Simulation summary

Task: estimate the r2SCAN meta-GGA result for Ba₂₃HgSb₈(BO₃)₈ (P3m1, #156).
Answer: net magnetization 0.00 μ_B/atom